Computed values

We ran SevenNet-0 (machine-learned potential) on the Zr-Mo-Zn compound ZrMoZn4 (F-43m) and found that its formation energy per atom is -0.18 eV atom⁻¹.